Crystal	Symmetry	System	Theory	Remark	Result
H⁻ formation via the gas-phase ion-pair process ScH + e → H⁻ + Sc⁺ + e	-	-	CCSD(T)//ωB97X-D3(BJ)	not checked against measurements; a ground state's spin is unsure	0 K thermochemical threshold energy 8.10 eV
Ti2AlN	P63/mmc	W migration by the vacancy mechanism, on Al's site, paired with a vacancy of Al	RPBE on r2SCAN geometries	not checked against measurements	solute–vacancy binding energy (positive = attractive) 0.02 eV
H-free amorphous silicon oxycarbide with 9 at.% C (Si42C10O64 model)	-	reaction Si-C + H2O → Si-OH + H-C of one molecule with one Si-C bond, at a representative 1.87 Å Si–C bond, with the attacked Si coordinated by 2 O and 2 C, and the leaving C by 4 Si at 101°, 105° and 127° to that bond	r2SCAN+rVV10	the glass is a bond-switching model	ZPE(pre-reaction complex) − ZPE(free molecule) − ZPE(empty glass) 0.12 eV; change in zero-point energy from the isolated gas molecule and empty glass to the transition state 0.00 eV; ZPE(products) − ZPE(free reactant molecule) − ZPE(empty glass) 0.15 eV
SiO2(101) (α-cristobalite, 4.9 surface Cl/nm²)	-	HfCl4 adsorbed, lateral cell area: 1.63 nm²	rev-vdW-DF2//r2SCAN+rVV10	not checked against measurements	molecular adsorption energy, E(surface + molecule) − E(surface) − E(molecule) -0.29 eV